Calculated properties

Crystal  System  Method  Remark  Result
dissociation of adsorbed SiIN(CH3)2 into adsorbed N(CH3)2 and SiI on the Si-terminated (112) surface of tetragonal WSi2  -  RPBE//rev-vdW-DF2  -  activation energy (Ea) relative to the adsorbed reactant state 0.04 eV
splitting of Ir(C2H4)2* into co-products Ir(C2H4)* and C2H4* on the (211) face of iridium  -  RPBE//rev-vdW-DF2  -  activation energy (Ea) relative to the adsorbed reactant state 0.13 eV
splitting of CCCHCHCHCC* into co-products CHCHCC* and CHCC* on the (110) face of molybdenum  -  optB88-vdW//rev-vdW-DF2  the same calculation in rev-vdW-DF2 missed its lab check  activation energy (Ea) relative to the adsorbed reactant state 1.17 eV
CO2(ads) → CO(ads) + O(ads) on the Rh(111) surface  -  r2SCAN+rVV10//rev-vdW-DF2  the same calculation in rev-vdW-DF2 missed its lab check; the slab's lower magnetic state isn't used  activation energy (Ea) relative to the adsorbed reactant state 0.42 eV; TS energy vs. gas-phase reactant 0.15 eV
breakup of surface-bound SiF2I2 into surface-bound SiFI2 and F fragments on (021)-oriented, Si-terminated C49 TiSi2 (crystal axes chosen so that a < c < b)  -  RPBE//rev-vdW-DF2  the path may rise further; only an estimate, as no saddle converged; the reactant is unbound in this method, so this means little  activation energy (Ea) relative to the adsorbed reactant state 0.82 eV
reaction MoHCp2* → MoCp2* + H* on Mo/N-terminated β-Mo2N(001)  -  optB88-vdW//rev-vdW-DF2  the same calculation in rev-vdW-DF2 missed its lab check  activation energy (Ea) relative to the adsorbed reactant state 0.31 eV
CH3NH_ads → CH3N_ads + H_ads on silicon-terminated TaSi2(10-12)  -  rev-vdW-DF2  this method missed its lab check  activation energy (Ea) relative to the adsorbed reactant state 1.18 eV
SiH2OCH(CH2N(CH3)2)(CH3)* → SiH2* + dmap* on the Ni/Si-terminated NiSi(111) surface  dmap: 1-dimethylamino-2-propoxide  RPBE//rev-vdW-DF2  -  activation energy (Ea) relative to the adsorbed reactant state 0.07 eV
the reaction Mo(PF3)6* → Mo(PF3)5* + PF3* on Si-terminated tetragonal MoSi2(112)  -  rev-vdW-DF2  this method missed its lab check  activation energy (Ea) relative to the adsorbed reactant state 1.35 eV; TS energy vs. gas-phase reactant 0.83 eV
the reaction CH3C(O)CHCHC(CC)CC* → CH2C(O)CHCHC(CC)CC* + H* on Ru(10-11)  -  r2SCAN+rVV10//rev-vdW-DF2  the same calculation in rev-vdW-DF2 missed its lab check; the barrier may be far too high, as the path may not begin at the reactant's lowest pose  activation energy (Ea) relative to the adsorbed reactant state 0.55 eV
reaction Al(C2H5)3* → Al(C2H5)2* + C2H5* on Al/Ni-terminated NiAl(110) precovered with 6.4 Cl per nm²  periodic surface cell of 0.94 square nanometres  RPBE//rev-vdW-DF2  the layer rearranges into a higher form than its reference, and a lower one may exist; it may split as it lands; the search may have missed a lower arrangement of the layer; the reactant is unbound in this method, so this means little  activation energy (Ea) relative to the adsorbed reactant state 0.87 eV
the reaction C2H2* → CHC* + H* on Si-terminated NbSi2(10-12)  -  r2SCAN+rVV10//rev-vdW-DF2  the same calculation in rev-vdW-DF2 missed its lab check  activation energy (Ea) relative to the adsorbed reactant state 1.09 eV; TS energy vs. gas-phase reactant -1.87 eV
SiHI3(a) → SiHI2(a) + I(a) on the (110) face of CsCl-prototype RuSi terminated by both Ru and Si  -  RPBE//rev-vdW-DF2  it probably has a faster way to split; DFT didn't follow the whole path; the reactant is unbound in this method, so this means little  activation energy (Ea) relative to the adsorbed reactant state 0.22 eV
the reaction Al(CH3CH(CH2)CH3)Br2* → AlBr2* + CH3CH(CH2)CH3* on Al-terminated Al3Ti(110)  -  RPBE//rev-vdW-DF2  -  activation energy (Ea) relative to the adsorbed reactant state 0.48 eV; TS energy vs. gas-phase reactant -0.32 eV
reaction Pt(Cp)* → Pt(cyclo[CCHCHCHCH])* + H* on Si-terminated PtSi(011) (axes b < a < c)  -  r2SCAN+rVV10//rev-vdW-DF2  the same calculation in rev-vdW-DF2 missed its lab check; the barrier may be too low, as DFT didn't follow the whole path  activation energy (Ea) relative to the adsorbed reactant state 0.82 eV
surface reaction Al(CH3)2ClF_ads → Al(CH3)ClF_ads + CH3_ads at the Al/Ir-terminated (110) surface of IrAl  -  optB88-vdW//rev-vdW-DF2  the same calculation in rev-vdW-DF2 missed its lab check; the saddle has no imaginary mode on a rigid slab; the barrier may be too low, as DFT didn't follow the whole path  activation energy (Ea) relative to the adsorbed reactant state 0.00 eV